formula  theory  d(Ti-Br) for the reacting bond of reactant 1 [Å]  MBO(Ti–Br) for the reacting bond in the first reactant  Hirshfeld partial charge on the Ti atom of the first reactant [e]  second reactant's reacting H–O bond length [Å]  Mayer bond order (MBO) of the reactive H–O bond in the second reactant
gas-phase reaction of TiBr$_4$ with CH$_3$C(O)OH to form Ti(CH$_3$C(O)O)Br$_3$ by proton transfer and HBr elimination  ωB97X-D3(BJ)  2.30  1.24  0.30  0.97  0.95